Calculated properties

r2SCAN+U predicts that PbCuNiF6 [C2/c] has a largest spin moment within a sphere of 1.75 μB.
HSE06 gives Ni<sub>3</sub>RhS<sub>6</sub> [R3] a calculated gap of one spin of 1.51 eV.
r²SCAN predicts that Zr<sub>8</sub>Pd<sub>3</sub>In [P4/mmm] has a plasma frequency of 3.65 eV, a rms Fermi velocity of 3.73 ×10⁵ m/s, a resistivity times mean free path of 15.1 ×10⁻¹⁶ Ω m², a lowest plasma frequency of 2.80 eV, a highest plasma frequency of 4.01 eV and a resistivity times mean free path along best axis of 12.5 ×10⁻¹⁶ Ω m².
r²SCAN gives Mg4NiSn [Immm] an interband ε2 (0.5 eV) of 49, an interband ε2 (0.75 eV) of 34, an interband ε2 (1 eV) of 30, an interband ε2 (1.25 eV) of 54, an interband ε2 (1.5 eV) of 53 and an interband ε2 (2 eV) of 33.
r2SCAN+rVV10 predicts that C13H18N2O3Sn [P-1] has an electrons per atom (filled shells, Sn 5p) of 1.3, a band centre from the valence band top (filled shells, Sn 5p) of -4.31 eV, an electrons per atom (filled shells, C 2p) of 2.8, a band centre from the valence band top (filled shells, C 2p) of -5.22 eV, an electrons per atom (filled shells, O 2p) of 4.5 and a band centre from the valence band top (filled shells, O 2p) of -4.61 eV.
r²SCAN gives UAm2N4 [Pbam] a nearest neighbours (U–N) of 2.10 Å and a nearest neighbours (Am–N) of 2.36 Å.
r2SCAN+rVV10 predicts that Ag<sub>3</sub>GeTe<sub>4</sub> [I-42m] has a wavelength (dip in reflectance) of 580 nm and a reflectance (dip in reflectance) of 19 %.
HSE06 gives CuZn<sub>2</sub>AlS<sub>4</sub> [I-42m] a calculated least direct gap of 3.09 eV and a calculated band gap with spin-orbit coupling of 3.08 eV.
r²SCAN predicts that Mg3Ir2Cu [Cmmm] has a volume of 14.8 Å³/atom.
r2SCAN+rVV10 predicts that Rb5O2I [Cmcm] has a calculated band gap of 0.85 eV.
r2SCAN shifted to the HSE06 gap with spin–orbit coupling predicts that TlScTe<sub>2</sub> [P6<sub>3</sub>/mmc] has a refractive index at long wavelengths of 3.25, an electronic permittivity of 10.6, a refractive index at 589 nm of 3.95, a birefringence at long wavelengths of 0.126, a birefringence at 589 nm of 0.082 and an onset of direct absorption at 1 per μm of 1.59 eV.
r2SCAN+rVV10 gives Os-189 Mossbauer data on Cs<sub>2</sub>OsCl<sub>4</sub>F<sub>2</sub> [I4/mmm] an isomer shift against a source of ¹⁸⁹Ir (Os) of 0.95 mm/s.
r2SCAN+U gives Sr2NiIrO6 [P21/c] a largest spin moment within a sphere of 1.71 μB and a best other order less best altermagnet of -6.4 meV per magnetic atom.
r2SCAN+U gives weberite Na<sub>2</sub>CuFeF<sub>7</sub> [C2/c] an other spins edge below the valence band top of 0.47 eV and an other spins edge above the conduction band bottom of 0.21 eV.
r2SCAN+rVV10 gives Ac<sub>2</sub>IrBr [R-3m] a volume of 32.9 Å³/atom.
r2SCAN+U gives V<sub>2</sub>OF<sub>5</sub> [P1] an elastic constant (C11) of 71.1 GPa, an elastic constant (C12) of -26.6 GPa, an elastic constant (C13) of 22.5 GPa, an elastic constant (C22) of 73.4 GPa, an elastic constant (C23) of 30.9 GPa and an elastic constant (C33) of 118 GPa.
r2SCAN+rVV10 predicts that monoclinic Rb₃Ho₂ErTe₆ [C2/m] has an electron density of states mass of 1.3 m_e, an effective density of conduction states at 300 K of 3.8e+19 per cm³, a distance to the next conduction band of 0.24 eV, a hole mass of 0.52 m_e, a hole density of states mass of 1.1 m_e and an effective density of valence states at 300 K of 2.7e+19 per cm³.
r²SCAN predicts that V<sub>2</sub>Cr<sub>3</sub> [I4/mmm] has a magnetic moment of 0.00 μB/atom.
r²SCAN gives Hf4TaC5 [R-3m] a shear modulus of 209 GPa, a Young's modulus of 497 GPa, a Poisson ratio of 0.19, a density of 13 g/cm³, a hydrostatic bulk modulus of 264 GPa and a universal anisotropy index of 0.02.
r²SCAN gives ZrTa2Nb6 [C2/m] a nearest neighbours (Nb–Nb) of 2.77 Å, a nearest neighbours (Ta–Nb) of 2.84 Å and a nearest neighbours (Zr–Nb) of 2.92 Å.
r2SCAN+rVV10 predicts that C<sub>4</sub>H<sub>4</sub>O<sub>4</sub>Pb [P2<sub>1</sub>/c] has a hole mass (along b) of 1.9 m_e, a hole mass (at 2° from the normal to the bc plane) of 3.4 m_e and a hole mass (at 2° from c) of 9.1 m_e.
r²SCAN predicts that SrZn2In2 [I4/mmm] has a plasma frequency of 6.13 eV, a rms Fermi velocity of 9.64 ×10⁵ m/s, a resistivity times mean free path of 12.9 ×10⁻¹⁶ Ω m², a lowest plasma frequency of 5.64 eV, a highest plasma frequency of 6.36 eV and a resistivity times mean free path along best axis of 12.1 ×10⁻¹⁶ Ω m².
r²SCAN predicts that Mg3Si2As4 [C2/c] has an energy above hull of 79 meV/atom, a cohesive energy of 3.31 eV/atom and a density of 3.87 g/cm³.
r2SCAN+rVV10 predicts that Cs<sub>4</sub>SBrF [P2<sub>1</sub>/m] has a calculated band gap of 2.13 eV.